Simulation summary

crystal & space group & system & method & ionization potential [eV] \\
\hline
Ag6BiF12 & P-1 & (001) surface, ending in Ag over F and AgF, from the bulk band edges & HSE06 & 7.19 \\